First-principles data

Sr3BN3 (P4/mmm) / r2SCAN meta-GGA / specific isochoric heat capacity c_v at T = 298 K 0.441 kJ/(kg K)
TaO(AsO4) (P4/n) / r2SCAN meta-GGA / specific isochoric heat capacity c_v at T = 298 K 0.371 kJ/(kg K)
CaFe3O(PO4)3 (P21/m) / r²SCAN+U / specific isochoric heat capacity c_v at T = 298 K 0.657 kJ/(kg K)
tin tantalum oxide SnTa2O6 (C2/c) / r2SCAN meta-GGA / specific isochoric heat capacity c_v at T = 298 K 0.301 kJ/(kg K)
BiSnBS4 (P21) / r²SCAN+rVV10 / specific isochoric heat capacity c_v at T = 298 K 0.319 kJ/(kg K)
nickel manganese tin oxide Ni2MnSnO6 (R3) / r²SCAN+U / specific isochoric heat capacity c_v at T = 298 K 0.482 kJ/(kg K)
Mn5SnO12 (C2/m) / r²SCAN+U+rVV10 / specific isochoric heat capacity c_v at T = 298 K 0.531 kJ/(kg K)
manganese titanium oxide Mn2Ti3O8 (C2/m) / r²SCAN+U / specific isochoric heat capacity c_v at T = 298 K 0.645 kJ/(kg K)